DFT results

TaSi5C6 in P3m1
functional: GFN1-xTB (tight binding)
lowest zone-center optical phonon frequency (negative if imaginary): 63.95 cm⁻¹

silver aluminate in P4/mmm
functional: PBE+D3(BJ)
formation energy per atom: -1.39 eV atom⁻¹

Zr2Ta3C5 in I4/mmm
functional: LAK
remark: doubtful: it includes the strain energy of another functional's geometry
formation energy per atom: -0.78 eV atom⁻¹

GeSiO4 in P6_3, -1% biaxial strain in the (0001) plane
functional: revPBE+D3(BJ)
calculated E_gap: 4.40 eV

Sc2Ge2Se5 in P-3m1
functional: PET-MAD-S 1.6 (machine-learned potential)
remark: doubtful: it includes the strain energy of another functional's geometry
formation energy per atom: -1.11 eV atom⁻¹

CuCo in P-6m2
functional: GGA-PBE
formation energy per atom: 0.06 eV atom⁻¹

BST50 in Fm-3m, -2.4% biaxial strain in the (110) plane
functional: rigid-ion Morse (force field)
atomic volume: 12.1 Å3/atom

Pb2Pd3FeSb2 in Cmc2_1
functional: GGA-PBE
formation energy per atom: -0.14 eV atom⁻¹

HgCd5Se6 in P-3m1
functional: GGA-PBEsol
atomic volume: 22.5 Å3/atom

W2S3Se in P3m1
functional: PBE+D3(BJ)
VRH shear modulus G: 48.71 GPa
polycrystalline Young's modulus (Hill): 116.6 GPa
elastic constant C11: 240.3 GPa
elastic constant C12: 48.43 GPa
elastic constant C13: 11.47 GPa

FeBi2ScO6 in R3, +1% biaxial strain in the (0001) plane
functional: GGA-PBEsol
remark: not the ground state; doubtful
hole conductivity effective mass (directional harmonic mean): 3.320 m₀

GeGaSbTe4 in I-4m2
functional: GGA-PBE
formation energy per atom: -0.02 eV atom⁻¹

Pb2MnCa in I4/mmm
functional: PET-OMat-S (machine-learned potential)
remark: not the ground state
formation energy per atom: -0.04 eV atom⁻¹

tungsten mononitride in P6_3mc
functional: PET-OMAD-S (machine-learned potential)
formation energy per atom: -0.24 eV atom⁻¹
lab value: WN (δ, WC-type, P-6m2): formation enthalpy = -24.5 kJ/mol (298 K)

MoReSe4, two-dimensional structure
functional: LDA+SOC
electronic DOS in a window of about ±0.2 eV centered on the Fermi energy: 0.531 states/eV per atom

Co2FeGa in Fm-3m
functional: LDA
electronic DOS in a window of about ±0.2 eV centered on the Fermi energy: 0.380 states/eV per atom
mean magnitude of the group velocity on the Fermi surface: 4.732 10⁵ m/s
near-E_F spin polarization: 19.55 %
maximum site-projected spin moment: 2.724 Bohr magnetons